Computed values

compound; case; theory; remark; result
InCl3 on hydroxylated wurtzite-phase ZnO(0001) carrying 5.6 μ-OH groups per nm²; intact molecule, surface coverage 0.92 nm^-2; r²SCAN+rVV10; "the slab has an unscreened polarization field; a bond of the surface opens"; "shortest bond from adsorbate Cl to surface Zn 2.31 Å; shortest bond from adsorbate In to surface O 2.07 Å; shortest hydrogen bond (O-H···Cl, from the surface's H to the acceptor) 2.34 Å; largest change in In-Cl bond length on adsorption 0.380 Å"
AlMe2Cl adsorbed on bare zinc-blende ZnS(110); intact molecule, surface coverage 0.82 nm^-2; r²SCAN+rVV10; -; "shortest bond from adsorbate Cl to surface Zn 2.41 Å; shortest bond from adsorbate Al to surface S 2.41 Å; largest change in Al-Cl bond length on adsorption 0.133 Å; largest change in Al-C bond length on adsorption 0.031 Å"